Computed values

Crystal; Space group; System; Method; Result
LaAgZn; No. 187; -; r²SCAN; "mean density of states in a window of roughly ±0.2 eV centred on E_F 0.657 states/eV per atom; average band velocity magnitude at E_F 4.487 10⁵ m/s"
ordered AlP₀.₅As₀.₅; No. 156; ε_[0001] = +2%, uniaxial; PBE; electron effective mass m* 0.34 m_e
HfTiO4; I41md; +2.25% biaxial strain in the (001) plane; TPSS; volume per atom 12.0 Å3/atom
SnSSe; No. 156; in the GeSSe lattice; HSE06+D3(BJ); computed lowest direct bandgap 2.133 eV